Computed values

Rh(acac)(CO)2(a) → Rh(CH3C(O)CHC(CH2)O)(CO)2(a) + H(a) over Rh(111) with 5.1 nm⁻² of preadsorbed C2H5, 1.57 nm² cell, acac: acetylacetonate | optB88-vdW//rev-vdW-DF2 (remark: the same calculation in rev-vdW-DF2 missed its lab check on clean surfaces' barriers; the barrier may be too high, as the path starts above the reactants' lowest state) | activation barrier relative to the adsorbed reactant: 2.45 eV | apparent activation energy relative to the gas-phase reactant: 0.79 eV | ETS(covered) − ETS(clean), both relative to the gas phase: 3.63 eV
dissociation of adsorbed SiHCl3 into adsorbed SiCl3 and H on the Br-covered, Si-terminated NbSi2(10-12) surface (6.5 Br nm⁻²), slab area 1.53 × 10⁻¹⁴ cm² per cell | optB88-vdW//rev-vdW-DF2 (remark: the same calculation in rev-vdW-DF2 missed its lab check on clean surfaces' barriers; the surface itself rearranges; the barrier may be too high, as the path starts above the reactants' lowest state; the layer rearranges into a higher form than its reference, and a lower one may exist) | activation barrier relative to the adsorbed reactant: 1.46 eV
reaction Mo(CH2CHCH2)Cp(CO)2* → Mo(CH2CCH2)Cp(CO)2* + H* on Mo(321) precovered with 10.8 NH per nm², slab area 1.67 × 10⁻¹⁴ cm² per cell | r2SCAN+rVV10//rev-vdW-DF2 (remark: the same calculation in rev-vdW-DF2 missed its lab check on clean surfaces' barriers; an adsorbed state may be short-lived; it may split as it lands) | activation barrier relative to the adsorbed reactant: 1.16 eV
dissociation of adsorbed Ti(C6H6)2 into adsorbed Ti(C6H6) and C6H6 on Si-terminated C49 TiSi2(021) (lattice parameters a < c < b) | RPBE//rev-vdW-DF2 (remark: the path may rise further; only an estimate, as no saddle converged; the reactant is unbound in this method, so this means little) | activation barrier relative to the adsorbed reactant: 0.31 eV